DFT results

| compound | space group | method | result |
|---|---|---|---|
| Ba₂Cu₄Te₄O₁₁Cl₄ | P-1 | DFT-r2SCAN | Te–O nearest-neighbor distance 1.88 angstrom; Cu–O nearest-neighbor distance 1.95 angstrom; Cu–Cl nearest-neighbor distance 2.20 angstrom; Ba–O nearest-neighbor distance 2.86 angstrom |
| ZrSi₂O₆ | C2/c | DFT-r2SCAN | bulk/shear modulus ratio 1.75; compressional wave velocity 7.11 km/s; v_t 4.05 km/s; mean sound speed 4.50 km/s; Debye temperature T_D 572 K; minimum lattice thermal conductivity κ_min 1.5 W/m·K |